Q: What does r²SCAN+rVV10 give for Se4TeO (#5)?
A: The theoretical band gap Eg is 1.01 eV.

Q: What does rev-vdW-DF2 give for a (1 1 0)-oriented surface of Ti2Nb2CN3 (#99) (10.8 Å film)?
A: The theoretical band gap Eg is 0.00 eV.

Q: What does HSE12s give for a (10-10) surface slab of MgRh2 (about 13 Å thick, with Cd for the outermost Mg)?
A: The theoretical band gap Eg is 0.00 eV.

Q: What does PBEsol give for a (0 0 1)-oriented surface of V2Ni3 (#63) (6.1 Å film)?
A: The theoretical band gap Eg is 0.00 eV.

Task: estimate the r²SCAN result for LiCoO2 (#194).
Answer: theoretical band gap Eg 1.74 eV

Q: What does r²SCAN+SOC give for a (10-10)-oriented surface of Ti3Mo3Ge2Si (#189) (18.1 Å film)?
A: The theoretical band gap Eg is 0.00 eV.

Task: estimate the HSE03 result for HoH3O3 (P63/m) (remark: doubtful: the cells may be in different spin or electronic states, so their differences needn't come from the stated change).
Answer: theoretical band gap Eg 5.03 eV

Task: estimate the HSE06 result for a (010) surface slab of AgAuCuSn (about 9 Å thick (on the ordered crystal's own axes), with Ni for the outermost Ag).
Answer: theoretical band gap Eg 0.00 eV

Task: estimate the HSE06+D3(BJ) result for a two-dimensional (2D) nanosheet of V2MoS6 (#12) (2 layers).
Answer: theoretical band gap Eg 0.00 eV

Task: estimate the optB88-vdW result for a (001) surface slab of WAl (about 12 Å thick ({100} on the underlying cubic axes), with Pt for the outermost Al).
Answer: theoretical band gap Eg 0.00 eV

Task: estimate the PBEsol+DMFT result for a (0 0 1)-oriented surface of VFe2Pt2 (#12) (8.5 Å film).
Answer: theoretical band gap Eg 0.00 eV

Task: estimate the r²SCAN+D3(BJ) result for a sheet of BiSb2GaTe6 (Cm) (1 layer).
Answer: theoretical band gap Eg 0.58 eV

Task: estimate the WC result for Cs2CaCl4 (#139).
Answer: theoretical band gap Eg 5.31 eV

Task: estimate the HSE06 result for a (1 0 1)-oriented surface of FeCo4 (#87) (7.6 Å film).
Answer: theoretical band gap Eg 0.00 eV

Q: What does HISS give for Mg2Ga2S2Se3 (P-3m1)?
A: The theoretical band gap Eg is 2.06 eV.

Q: What does HISS give for the (110) surface of Ba2CdAsBi (Cmc21) (13.7 Å film)?
A: The theoretical band gap Eg is 0.97 eV.